Simulation summary

HSE06 predicts that Mg on Al's site next to interstitial H in θ-Al2O3 (C2/m) (in its lowest form at each charge) (remark: not checked against measurements) has a lowest eigenvalue of the elastic dipole tensor in charge state 0 (positive for lattice expansion) of 3.0 eV, a middle principal value of the elastic dipole tensor Pij at q = 0 (positive = expands the crystal) of 9.8 eV and a P1 in the 0 charge state (elastic dipole principal values ordered P1 ≥ P2 ≥ P3, positive for dilatation of the crystal) of 11.7 eV. HSE06-D3(BJ)//r²SCAN+rVV10 gives the reaction benzaldehyde → C7H6O* (in which the surface's O-Si bond parts) on amorphous SiO2 film surface with an areal OH density of 4.1/nm² (lateral cell area: 1.45 nm²) (remark: r2SCAN+rVV10 missed its lab check on barriers; one patch of a glass that a learned potential made; the slab has a lower form) an activation barrier from the adsorbed state of 2.19 eV and a saddle-point energy relative to the isolated reactants of 0.77 eV.